Computed values

PBE+rVV10L gives orthorhombic SrRuO3 an electronic DOS in a window of about ±0.4 eV centered on the Fermi energy of 0.836 states/eV per atom.

r²SCAN gives Ba2ZrTiO6 (P4mm) a mean atomic volume of 14.0 A^3/atom.

GGA-PBEsol predicts that monoclinic YInSc8Ga2N12 (C2/m, no. 12) has an average electron effective mass of 0.25 m_0.

HSE predicts that a neutral O interstitial in β-MnO2 (P42/mnm) (24-atom cell) has a total spin moment per cell of 0.000 μ_B and a highest spin moment of any atom of 2.547 μ_B.

DFT-LDA gives CoSi (Pnma) an E_f of -0.66 eV per atom. Experiment gives CoSi (FeSi type, P213) a formation enthalpy of -24 kcal/mol.

GGA-PBE gives trigonal MgZnO2 (11-20) (P3m1, no. 156) (8.2 Å film) an E_vac − E_CBM of 3.63 eV.

DFT-LDA gives monoclinic AlTaO4 (C2/m, no. 12) a computed Eg of 4.03 eV.

HSE06@PBE predicts that orthorhombic Pb2ZrSnO6 (Pmm2, no. 25) has a computed Eg of 3.41 eV.

EAM (force field) predicts that monoclinic MoAg (P2_1/m, no. 11) (remark: doubtful) has a Voigt–Reuss–Hill shear modulus of 37.06 GPa, a Young's modulus (Voigt–Reuss–Hill average) of 101.2 GPa, a VRH Poisson's ratio of 0.365, a longitudinal wave speed cL in a polycrystal of 4.239 km s⁻¹, an isotropic aggregate VS of 1.956 km s⁻¹ and a θD from the mean sound velocity of 252.8 K.

DFT-LDA gives trigonal InGaBAs3 (11-20) (P3m1, no. 156) (3.9 Å film) an E_vac − E_CBM of 3.91 eV.

GGA-PBEsol predicts that C replacing P in trigonal In3P2As (P-3m1, no. 164) (1 in 8) has an electronic DOS in a window of about ±0.4 eV centered on the Fermi energy of 0.455 states/eV per atom.

GGA-PBEsol predicts that a neutral vacancy on the N sublattice in δ′-NbN (P6_3/mmc, no. 194) (36-atom cell) has an electronic DOS in a window of about ±0.4 eV centered on the Fermi energy of 0.289 states/eV per atom.

GGA-PBE predicts that Ag replacing Pt in tetragonal Co3Pt2Ni2 (I4/mmm, no. 139) (25% Ag) has an electronic DOS in a window of about ±0.4 eV centered on the Fermi energy of 1.300 states/eV per atom, a spin polarization ratio near the Fermi energy of -63.80 %, a total spin moment per cell of 13.79 μ_B and a highest spin moment of any atom of 1.800 μ_B.

HSEsol gives a two-dimensional crystal of tetragonal AuI (P4_2/ncm, no. 138) (1 layer) a computed lowest direct bandgap of 2.909 eV.

SevenNet-l3i5 (machine-learned potential) predicts that tetragonal Ba4F4ICl3 (I4mm, no. 107) has a Voigt–Reuss–Hill shear modulus of 12.07 GPa, a Young's modulus (Voigt–Reuss–Hill average) of 31.93 GPa, an ω_max(Γ) of the simulation cell of 268.1 cm-1, a mixing energy relative to BaFI and BaFCl in the P4/nmm structure of 21.82 meV atom⁻¹, a VRH Poisson's ratio of 0.323 and a longitudinal wave speed cL in a polycrystal of 3.186 km s⁻¹.

SevenNet-l3i5+D3(BJ) (machine-learned potential) predicts that tetragonal Bi3SbO4Br4 (I4mm, no. 107) has a Voigt–Reuss–Hill shear modulus of 22.00 GPa, a Young's modulus (Voigt–Reuss–Hill average) of 55.17 GPa, an ω_max(Γ) of the simulation cell of 512.7 cm-1, a mixing energy relative to BiOBr and SbOBr in the P4/nmm structure of -13.98 meV atom⁻¹ and a VRH Poisson's ratio of 0.254.